Within r2SCAN, Ca<sub>2</sub>CN (C2/m) is found to have a net magnetic moment μ of 0.00 μ_B/atom.
lithium calcium hafnium oxide (Li<sub>2</sub>CaHfO<sub>4</sub>) (C2/m) was studied in PBEsol, where its net magnetic moment μ equals 0.00 μ_B/atom.
As measured, MgFe2O4 (spinel, Fd-3m) has a saturation moment per atom of 0.157 μB (0 K). Within r²SCAN+U, MgFe2O4 (Cmcm) is found to have a net magnetic moment μ of 0.00 μ_B/atom.
Mn3FeO8 (Cmmm) was studied in r²SCAN+U, where its net magnetic moment μ equals 0.00 μ_B/atom.
Within PBEsol, vanadium manganese phosphide (VMn<sub>4</sub>P<sub>4</sub>) (I4/m) is found to have a net magnetic moment μ of 0.00 μ_B/atom.
Within r2SCAN, Ti3Mo2Si3 (P63/mcm) is found to have a net magnetic moment μ of 0.00 μ_B/atom.
rubidium gold oxide (Rb<sub>4</sub>Au<sub>2</sub>O) (I4/mmm) was studied in r2SCAN, where its net magnetic moment μ equals 0.00 μ_B/atom.
YOBr (Pmmn) was studied in r²SCAN+D3, where its net magnetic moment μ equals 0.00 μ_B/atom.
Be10Mn3O16 (P2/m) was studied in r²SCAN+U, where its net magnetic moment μ equals 0.00 μ_B/atom.
Within r²SCAN+rVV10, sodium indium chloride (NaIn<sub>2</sub>Cl<sub>3</sub>) (I4/mmm) is found to have a net magnetic moment μ of 0.00 μ_B/atom.
Within r2SCAN, lutetium uranium oxide (Lu<sub>2</sub>UO<sub>5</sub>) (Cm) is found to have a net magnetic moment μ of 0.25 μ_B/atom.
Within r2SCAN, TlGa(SO<sub>4</sub>)<sub>2</sub> (P321) is found to have a net magnetic moment μ of 0.00 μ_B/atom.
Within HSE06, intermetallic Rb<sub>2</sub>Pt (Fm-3m) is found to have a net magnetic moment μ of 0.00 μ_B/atom.
Within r2SCAN, V2MoSi (P42/mmc) is found to have a net magnetic moment μ of 0.00 μ_B/atom.
Within r2SCAN, sodium ruthenium niobium oxide (Na<sub>2</sub>RuNbO<sub>6</sub>) (R-3) is found to have a net magnetic moment μ of 0.00 μ_B/atom.
YNi2Cu3 (P6/mmm) was studied in r2SCAN, where its net magnetic moment μ equals 0.00 μ_B/atom.
Within r²SCAN+rVV10, B2 OsSi is found to have a net magnetic moment μ of 0.00 μ_B/atom.
Within r2SCAN, cesium niobium oxide (CsNb<sub>3</sub>O<sub>6</sub>) (P-62m) is found to have a net magnetic moment μ of 0.12 μ_B/atom.
Within r²SCAN+U, rubidium magnesium chromium fluoride (Rb<sub>2</sub>MgCrF<sub>6</sub>) (I4/mmm) (remark: the magnetic order is undecided) is found to have a net magnetic moment μ of 0.40 μ_B/atom.
Within PBE, rubidium sodium iron oxide (RbNaFe<sub>2</sub>O<sub>4</sub>) (C222<sub>1</sub>) is found to have a net magnetic moment μ of 0.00 μ_B/atom.
Cr(BF4)F (P2/c) was studied in r²SCAN+rVV10, where its net magnetic moment μ equals 0.00 μ_B/atom.
Within r²SCAN+rVV10, Fe<sub>2</sub>O<sub>3</sub>(OH) (P-1) is found to have a net magnetic moment μ of 0.00 μ_B/atom.
lanthanum iodide (LaI<sub>2</sub>) (F-43m) was studied in r²SCAN+rVV10 (remark: the magnetic order is undecided), where its net magnetic moment μ equals 0.14 μ_B/atom.
Within r2SCAN, potassium europium copper telluride (KEuCu<sub>2</sub>Te<sub>4</sub>) (P4mm) is found to have a net magnetic moment μ of 0.85 μ_B/atom.
Within r2SCAN, actinium manganese germanide (AcMnGe) (Pnma) is found to have a net magnetic moment μ of 0.00 μ_B/atom.
Within r2SCAN, Pb3Th2Si3O13 (P63) is found to have a net magnetic moment μ of 0.00 μ_B/atom.
cobalt germanide (CoGe) (P6/mmm) was studied in r2SCAN, where its net magnetic moment μ equals 0.00 μ_B/atom.
LiTlO2 (P-4m2) was studied in r2SCAN, where its net magnetic moment μ equals 0.00 μ_B/atom.
Within HSE06, Sc2Se2S (C2/m) is found to have a net magnetic moment μ of 0.00 μ_B/atom.
Within r2SCAN, manganese indium oxide (MnInO<sub>3</sub>) (Cc) is found to have a net magnetic moment μ of 0.80 μ_B/atom.
Within r2SCAN, potassium lithium gold oxide (KLi<sub>2</sub>AuO<sub>2</sub>) (Pnnm) is found to have a net magnetic moment μ of 0.00 μ_B/atom.
Within r2SCAN, thorium iridium boride (ThIr<sub>4</sub>B<sub>4</sub>) (P4<sub>2</sub>/n) is found to have a net magnetic moment μ of 0.00 μ_B/atom.